DFT results

r2SCAN predicts that a (110)-oriented tetragonal B<sub>4</sub>CO<sub>4</sub> surface (space group I-4, No. 82) (4.0 Å slab) has a VBM depth below vacuum of 7.80 eV.
HSE12s predicts that a (100)-oriented tetragonal Al<sub>5</sub>P<sub>2</sub>Sb<sub>3</sub> surface (space group I-4m2, No. 119) (4.2 Å slab) has a VBM depth below vacuum of 5.42 eV.
r2SCAN gives a (10-11)-oriented trigonal F<sub>6</sub>Mg<sub>2</sub>Pb surface (space group P-31m, No. 162) (10.3 Å slab) a VBM depth below vacuum of 7.77 eV.
vdW-DF3-opt2 predicts that the (110) surface of BaYAgSe3 (space group Cmcm) (8.1 Å film) has a VBM depth below vacuum of 4.99 eV.
r2SCAN gives a (100)-oriented CoLuO<sub>3</sub> perovskite surface (space group Pnma, No. 62) (8.1 Å slab) a VBM depth below vacuum of 5.41 eV.
r2SCAN gives a (010) film of BaF<sub>4</sub>Mg (approximately 7 Å thick, with H on the outermost F sites) a VBM depth below vacuum of 5.74 eV.
r2SCAN+D3(BJ) predicts that a sheet of rhombohedral SSe<sub>3</sub>Sn<sub>2</sub> (space group R-3m, No. 166) (2 monolayers) has a VBM depth below vacuum of 6.42 eV.
N12 predicts that a (110)-oriented orthorhombic PtS<sub>2</sub>SnTe<sub>2</sub> surface (space group Imm2, No. 44) (10.8 Å slab) has a VBM depth below vacuum of 4.86 eV.
HSE06 predicts that a (100)-oriented monoclinic GeSi surface (space group C2, No. 5) (H-terminated 12.3 Å slab) has a VBM depth below vacuum of 5.11 eV.
LDA gives a (110)-oriented cubic CuMgP surface (space group F-43m, No. 216) (10.2 Å slab) a VBM depth below vacuum of 4.07 eV.
HISS+SOC gives a sheet of hexagonal Te<sub>2</sub>W (space group P-6m2, No. 187) (3 monolayers) a VBM depth below vacuum of 4.65 eV.
LDA gives a (001)-oriented cubic CaF<sub>6</sub>Sn surface (space group Fm-3m, No. 225) (12.7 Å slab) a VBM depth below vacuum of 9.52 eV.